Cl-substituted β-Si3N4(10-10) (0.8 N nm⁻² removed from the bare surface, 3 Cl added per N removed), 1.32 nm² cell by r2SCAN+rVV10 (remark: a rebuilt layer, which a real surface needn't reach; from a provisional projection) => baseline mean ICOHP per surviving Si–N back bond, prior to modification, surface Si that goes on to bond 1 added Cl -9.75 eV, ⟨ICOHP⟩ of intact Si–N backbonds, after modification, surface Si with 1 added Cl -7.98 eV